PET-OMAD-S (machine-learned potential) gives Sr2Hf2Pb2Bi intermetallic in Cc a bulk modulus of 45 GPa.

PET-OMat-S (machine-learned potential) predicts that Ag3AuCl4 (silver gold chloride) in I4/mmm has a bulk modulus of 37 GPa.

SevenNet-l3i5 (machine-learned potential) gives ZrSnSi2O8 in I-4m2 a bulk modulus of 194 GPa.

PET-OMat-S (machine-learned potential) gives Fe2CoMn intermetallic in Imm2 a bulk modulus of 186 GPa.

SevenNet-0 (machine-learned potential) gives In2GaAlO6 (indium gallium aluminum oxide) in R3 a bulk modulus of 156 GPa.

revPBE+D3(BJ) gives hcp Cd in P63/mmc a bulk modulus of 56 GPa. Experimentally, Cd (P63/mmc) has a bulk modulus of 46.7 GPa (298 K, isothermal).

GFN1-xTB (tight binding) predicts that SiGe in P-6m2 has a bulk modulus of 76 GPa.

SevenNet-l3i5 (machine-learned potential) gives Cr3NiPb4 intermetallic in P-3m1 a bulk modulus of 57 GPa.

r2SCAN meta-GGA predicts that aluminium nitride (AlN) in F-43m (keeping the GaN lattice) has a bulk modulus of 145 GPa. Measurements on unstrained AlN (wurtzite, P63mc) find a bulk modulus of 220 GPa.

PET-MAD-S 1.6 (machine-learned potential) gives Ta4NbC5 (tantalum niobium carbide) in P-6m2 (keeping the Ta4NbN5 lattice) a bulk modulus of 284 GPa.

GGA-PBE gives gallium bismide (GaBi) in P4/mmm (keeping the GaSb lattice) a bulk modulus of 65 GPa.

PET-OMAD-S (machine-learned potential) predicts that AlGaNP in R3m has a bulk modulus of 116 GPa.